Crystal & Space group & System & Method & Remark & Substitution energy [eV] \\
\hline
Y4Ni2SnGe4 & P-1 & As substituting for Ge (8-fold site), 1 in 12 & SevenNet-0 (machine-learned potential) & - & -0.47 \\
cubic barium disilicide & - & substitutional Re impurity at the Si site, 1-in-16 replacement & DFT (LDA) & doubtful: it includes the strain energy of another functional's geometry & 1.94 \\
TiAl$_2$ & No. 141 & substitutional Zr impurity at the Ti site, 1-in-8 replacement & DFT-HSE06 & doubtful: it includes the strain energy of another functional's geometry & -0.15 \\
CdHg$_2$Te$_3$ & No. 6 & substitutional Au impurity at the Cd site (site 1 of 2), 1-in-4 replacement & DFT-HSE06 & - & 1.59 \\
Hf$_3$Cu$_2$Al$_7$ & No. 12 & substitutional Pd impurity at the Cu site, 1-in-6 replacement & DFT-PBEsol & - & -1.52 \\
Ag3Ga2AlSe6 & I-4 & Sn substituting for Ga (site 2 of 3), 1 in 4 & SCAN+rVV10 & doubtful: it includes the strain energy of another functional's geometry & 1.46 \\
BaPtP2 & P2/m & Ni substituting for Pt, 1 in 8 & DFT-PBEsol & - & 0.79 \\
LaPt$_3$Al$_2$ & No. 191 & substitutional Sn impurity at the Al site, 1-in-12 replacement & DFT-r2SCAN & - & 1.48 \\
HfCrN & P4/nmm & Fe substituting for Cr, 1 in 8 & DFT-r2SCAN & doubtful: the cells may be in different spin or electronic states, so their differences needn't come from the stated change & -1.23 \\
Ru$_2$CoAl$_3$ & No. 164 & substitutional Ag impurity at the Ru site, 1-in-12 replacement & DFT-HSE06 & doubtful & 0.94 \\
Cu2InAlTe4 & I-4 & Hg substituting for In, 1 in 5 & TM & doubtful: it includes the strain energy of another functional's geometry & 0.65 \\
HfSb & P213 & Nb substituting for Hf, 1 in 16 & optB88-vdW & doubtful: it includes the strain energy of another functional's geometry & 0.87 \\